Computed values

Formula, Symmetry, System, Method, Remark, Result
ZnAgSr₂, "Amm2, #38", -, DFT (PBEsol), -, lowest optical phonon at the zone centre (negative if imaginary) 87.52 cm⁻¹; electron-phonon coupling constant λ 0.231; electrons' mean free path at 300 K 10.95 nm
GaFrO₂, "I4̄2d, #122", -1.2% (001) biaxial strain, DFT (PBEsol), -, lowest optical phonon at the zone centre (negative if imaginary) 54.65 cm⁻¹; mean electronic relative permittivity 3.913; long-wavelength refractive index (mean over directions) 1.978; birefringence (extraordinary less ordinary index) -0.016
wolframite nickel(II) tungstate, -, +1.5% (100) biaxial strain, DFT (PBEsol), not the ground state, lowest optical phonon at the zone centre (negative if imaginary) 93.98 cm⁻¹
Cu₄NiZr, "F4̄3m, #216", -, DFT (PBEsol), -, lowest optical phonon at the zone centre (negative if imaginary) 97.01 cm⁻¹
Hf3Pt2SSe9, P3m1, -0.5% uniaxial strain along [1-100], rVV10, -, lowest optical phonon at the zone centre (negative if imaginary) 12.74 cm⁻¹
Cu₂NiFe, "P4mm, #99", -, EAM (force field), -, lowest optical phonon at the zone centre (negative if imaginary) 125.8 cm⁻¹
Zn₄PbTe₂Se₃, "Cm, #8", -, DFT (r2SCAN), -, lowest optical phonon at the zone centre (negative if imaginary) 33.48 cm⁻¹; mean electronic relative permittivity 7.698; long-wavelength refractive index (mean over directions) 2.775
H₅NCl₂, "Imm2, #44", -, PET-OMat-S+D3(BJ) (machine-learned potential), -, lowest optical phonon at the zone centre (negative if imaginary) 77.03 cm⁻¹
ordered Al₀.₇₅In₀.₂₅As, "P4̄3m, #215", at p = 6 GPa, DFT (r2SCAN), -, lowest optical phonon at the zone centre (negative if imaginary) 65.34 cm⁻¹; mean electronic relative permittivity 8.663; long-wavelength refractive index (mean over directions) 2.943; birefringence (extraordinary less ordinary index) 0.000
ZnCuIrCa, "R3m, #160", -, DFT (PBEsol), -, lowest optical phonon at the zone centre (negative if imaginary) 80.49 cm⁻¹
InCuPtHf, "F4̄3m, #216", -, DFT (PBEsol), -, lowest optical phonon at the zone centre (negative if imaginary) 96.46 cm⁻¹; electron-phonon coupling constant λ 0.547; electrons' mean free path at 300 K 3.911 nm
Be₄Si₃CN₈, "C2, #5", -, DFT (PBEsol), -, lowest optical phonon at the zone centre (negative if imaginary) 189.9 cm⁻¹; mean electronic relative permittivity 4.602; long-wavelength refractive index (mean over directions) 2.145